Simulation summary

crystal	space group	system	method	remark	formation energy [eV]
Ge2Si9C	Cm	neutral Si vacancy (site 2 of 5), 48-atom cell, from the pure elements	DFT-HSE06	doubtful: it includes the strain energy of another functional's geometry	3.09
monoclinic La6P3As2Bi	C2/m	neutral xenon in an interstitial position, pure-element reservoirs, 36-atom supercell	r²SCAN+SOC	doubtful: it includes the strain energy of another functional's geometry	5.70
monoclinic InCoTiS3	P2_1/m	neutral sulfur self-interstitial, pure-element reservoirs, 36-atom supercell	PET-OMat-S (machine-learned potential)	-	0.33
monoclinic HfTa4Nb2C7	C2/m	neutral carbon vacancy defect (next to 2 Nb and 4 Ta), pure-element reservoirs, 28-atom supercell	r²SCAN-L	doubtful: it includes the strain energy of another functional's geometry	0.73
monoclinic Sn3Ge5Se5Te3	Pm	neutral germanium vacancy defect (site 1 of 5), pure-element reservoirs, 32-atom supercell	DFT (LDA)	doubtful: it includes the strain energy of another functional's geometry	1.04
tetragonal MgRuFeP2	I-4m2	neutral ruthenium vacancy defect, pure-element reservoirs, 25-atom supercell	PET-OMat-S (machine-learned potential)	-	1.22
tetragonal Ca2MnPd3As4	P-4m2	neutral antisite palladium on the arsenic sublattice (site 2 of 3), pure-element reservoirs, 30-atom supercell	BEEF-vdW	doubtful: it includes the strain energy of another functional's geometry	0.17
rhombohedral Mg4Rh2AuCu	R-3m	neutral rhodium vacancy defect, pure-element reservoirs, 32-atom supercell	optB88-vdW	doubtful: it includes the strain energy of another functional's geometry	0.27
trigonal Mg3Y3Zn2Al	P31m	neutral antisite aluminum on the magnesium sublattice, pure-element reservoirs, 27-atom supercell	r²SCAN+SOC	doubtful: it includes the strain energy of another functional's geometry	-0.49
trigonal As	P-3m1	neutral nitrogen in an interstitial position, pure-element reservoirs, 36-atom supercell	r²SCAN+D3(BJ)	-	2.09
rhombohedral Ca4Pt3	R-3m	neutral calcium vacancy defect (5-fold site), platinum-rich, 28 atoms/cell	DFT-r2SCAN	-	0.64
VWCr2	P4/mmm	neutral V vacancy, 32-atom cell, from the pure elements	PET-OMat-S (machine-learned potential)	-	4.25
orthorhombic SnIn2GeP4	Fmm2	neutral antisite indium on the tin sublattice, pure-element reservoirs, 32-atom supercell	r²SCAN+D3(BJ)-ATM	-	-0.43
hexagonal Sc3GeN2	P6_3/mmc	neutral scandium vacancy defect (3-fold site), pure-element reservoirs, 36-atom supercell	DFT-HSE06	doubtful: it includes the strain energy of another functional's geometry	3.83
triclinic Cd4Hg3Te7	P1	neutral antisite cadmium on the mercury sublattice (site 3 of 3), pure-element reservoirs, 28-atom supercell	DFT-HSE06	doubtful: it includes the strain energy of another functional's geometry	-0.62
trigonal La9In3O2	P-3m1	neutral indium self-interstitial, pure-element reservoirs, 28-atom supercell	DFT-PBEsol	-	1.77